{"formula": "HfTiVTe6", "sg": "#156", "xc": "r2SCAN+rVV10", "electronic density of states near the Fermi level (within about 0.2 eV) [states/eV per atom]": 0.510, "spin polarization P close to the Fermi level [%]": 45.25, "maximum site-projected spin moment [Bohr magnetons]": 1.713}
{"formula": "InGaSc5Sb7", "sg": "#160", "xc": "HSE06", "theoretical smallest direct gap [eV]": 0.798}